First-principles data

Boltzmann equation in r2SCAN+U run on Y2Cu2O5 (space group Pnma) finished: relative coherence contribution to the lattice thermal conductivity at 300 K (r2SCAN+U) = 7 %, mean relative phonon linewidth at 300 K (r2SCAN+U) = 2.4 %
Boltzmann equation in r2SCAN+U run on orthorhombic TiGdO3 finished: relative coherence contribution to the lattice thermal conductivity at 300 K (r2SCAN+U) = 7 %, mean relative phonon linewidth at 300 K (r2SCAN+U) = 1.9 %
Boltzmann equation in r2SCAN+U run on monoclinic Ni4VO8PF2 (space group P21/c) finished: relative coherence contribution to the lattice thermal conductivity at 300 K (r2SCAN+U) = 19 %, mean relative phonon linewidth at 300 K (r2SCAN+U) = 2.0 %
Boltzmann equation in r2SCAN+U run on NiCaSi2O6 clinopyroxene finished: relative coherence contribution to the lattice thermal conductivity at 300 K (r2SCAN+U) = 7 %, mean relative phonon linewidth at 300 K (r2SCAN+U) = 1.3 %
Boltzmann equation in r2SCAN+U run on trigonal V4Ti2O9 (space group P-3c1) finished: relative coherence contribution to the lattice thermal conductivity at 300 K (r2SCAN+U) = 4 %, mean relative phonon linewidth at 300 K (r2SCAN+U) = 1.0 %